{"compound": "V3C", "space_group": "Pnma, orthorhombic", "system": "(010) surface, 16.4-Å-thick slab", "method": "HSE06", "electronic DOS in a window of about ±0.2 eV centered on the Fermi energy [states/eV per atom]": 0.522}
{"compound": "Al5Ni2Ti", "space_group": "I4/mmm, tetragonal", "system": "(100) surface, 3.9-Å-thick slab", "method": "HSE12s", "electronic DOS in a window of about ±0.2 eV centered on the Fermi energy [states/eV per atom]": 0.616}